DFT results

SnO2 in R32 was studied in PBE, where its calculated direct band gap equals 2.062 eV. As measured, SnO2 (P42/mnm) has a band gap of 3.6 eV (n-type).